HSE06 ΔSCF on r2SCAN+rVV10 geometries predicts that a surface Hf atom (bonded to 6 O and H; 1.6 Å below the adsorbate-free surface's top heavy atom) beside the adsorbed product of the step O-SiH2(NHtBu)* + H2O → O-SiH2(OH)* + tBuNH2 (earlier: SiH2(NHtBu)2 binds at O-H and loses NHtBu as tBuNH2) on surface-hydroxylated m-HfO₂(1̄11) (2.3 OH_t and 2.3 OH_br per nm²) (surface coverage 0.76 nm⁻²) (remark: its lab check passed, but had no case like this; its calibration, in a metal, may not carry over; the product may have lower forms; less sure for a transition metal in a compound) has a Hf 4f7/2 core-level binding energy (CLBE, from the surface's pre-adsorption vacuum level, aligned to one measured peak) of 21.34 eV.

r2SCAN ΔSCF on r2SCAN+rVV10 geometries gives a Hf atom (bonded to 4 N, and to O of the surface) of intact adsorbed Hf(NEtMe)4 on amorphous Al₂O₃ with 7.2 OH groups/nm² (surface coverage 0.45 nm⁻²) (remark: its lab check passed, but had no case like this; one small patch, and a learned potential made the glass; the surface is metastable, as it has a lower form; its calibration, in a metal, may not carry over; at best metastable, as a reacted form is lower; less sure for a transition metal in a compound) a Hf 4f7/2 core-level binding energy (CLBE, from the surface's pre-adsorption vacuum level, aligned to one measured peak) of 20.88 eV.

r2SCAN ΔSCF on r2SCAN+rVV10 geometries gives a Hf atom (bonded to 3 N and C, and to 2 O of the surface) of intact adsorbed HfCp(NMe2)3 on bare (010) face of beta-Ga₂O₃ (surface coverage 0.73 nm⁻²) (remark: its lab check passed, but had no case like this; the surface is metastable, as it has a lower form; partly dissociated, with a bond stretched by over 18%; its calibration, in a metal, may not carry over; a bond of the surface opens; less sure for a transition metal in a compound) a Hf 4f7/2 core-level binding energy (CLBE, from the surface's pre-adsorption vacuum level, aligned to one measured peak) of 22.49 eV.

PBEsol ΔSCF on r2SCAN+rVV10 geometries predicts that a Hf atom (bonded to 4 N, and to N of the surface) of intact adsorbed Hf(NMe2)4 on distorted, bare (100) slab of cubic TaN (surface coverage 0.65 nm⁻²) (remark: its lab check passed, but had no case like this; the thin slab distorts; the surface is metastable, as it has a lower form; the slab is probably too thin, so it may be 0.4 eV off; its calibration, in a metal, may not carry over; less sure for a transition metal in a compound) has a Hf 4f7/2 BE (vs. EF, one-point calibration to experiment) of 15.63 eV.

PBEsol ΔSCF on r2SCAN+rVV10 geometries gives a Hf atom (bonded to 3 N and 5 C, and to O of the surface) of intact adsorbed HfCp(NMe2)3 on bare hexagonal La2O3(0001) (coverage 0.83 per nm²) (remark: its lab check passed, but had no case like this; its calibration, in a metal, may not carry over; a little less sure, as it converged slowly; less sure for a transition metal in a compound) a Hf 4f7/2 core-level binding energy (CLBE, from the surface's pre-adsorption vacuum level, aligned to one measured peak) of 20.19 eV.

RPBE ΔSCF on r2SCAN+rVV10 geometries predicts that a Hf atom (bonded to 4 Cl, and to 5 Cu of the surface) of intact adsorbed HfCl4 on uncovered (100) face of copper (surface coverage 0.99 nm⁻²) (remark: its lab check passed, but had no case like this; its calibration, in a metal, may not carry over; less sure for a transition metal in a compound) has a Hf 4f7/2 BE (vs. EF, one-point calibration to experiment) of 15.81 eV.

r2SCAN ΔSCF on r2SCAN+rVV10 geometries gives a Hf atom (in C7H11HfN; bonded to N and 5 C, and to 3 O of the surface) of the adsorbed product of the step O-H* + O-Hf(C5H5)(NMe2)2* → (O)2Hf(C5H5)(NMe2)* + HNMe2 (earlier: HfCp(NMe2)3 binds at O-H and loses NMe2 as HNMe2) on hydroxylated monoclinic ZrO2(001), with 7.5 bridging OH per nm² (coverage 0.93 per nm²) (remark: its lab check passed, but had no case like this; its calibration, in a metal, may not carry over; the product may have lower forms; less sure for a transition metal in a compound) a Hf 4f7/2 core-level binding energy (CLBE, from the surface's pre-adsorption vacuum level, aligned to one measured peak) of 21.21 eV.

PBEsol ΔSCF on r2SCAN+rVV10 geometries predicts that a Hf atom (bonded to 3 N and 5 C, and to O of the surface) of intact adsorbed HfCp(NMe2)3 on bare bixbyite In2O3(111) (coverage 0.56 per nm²) (remark: its lab check passed, but had no case like this; its calibration, in a metal, may not carry over; at best metastable, as a reacted form is lower; less sure for a transition metal in a compound) has a Hf 4f7/2 core-level binding energy (CLBE, from the surface's pre-adsorption vacuum level, aligned to one measured peak) of 21.27 eV.

RPBE ΔSCF on r2SCAN+rVV10 geometries gives a Hf atom (in a molecule with no bond to the surface; bonded to 3 N and 5 C) of intact adsorbed HfCp(NMe2)3 on Ru(0001), with a full layer of H in fcc hollows (coverage 0.99 per nm²) (remark: its lab check passed, but had no case like this; its calibration, in a metal, may not carry over; at best metastable, as a reacted form is lower; a charge-transfer final state, so the main line may lie higher; less sure for a transition metal in a compound) a Hf 4f7/2 BE (vs. EF, one-point calibration to experiment) of 15.07 eV.

PBEsol ΔSCF on r2SCAN+rVV10 geometries gives a Hf atom (bonded to 4 N, and to O of the surface) of intact adsorbed Hf(NEtMe)4 on Si(100)-(2×1), with one OH and one H on each dimer, and every OH on the same side of the row (coverage 0.42 per nm²) (remark: its lab check passed, but had no case like this; the surface is metastable, as it has a lower form; its calibration, in a metal, may not carry over; at best metastable, as a reacted form is lower; less sure for a transition metal in a compound) a Hf 4f7/2 core-level binding energy (CLBE, from the surface's pre-adsorption vacuum level, aligned to one measured peak) of 19.64 eV.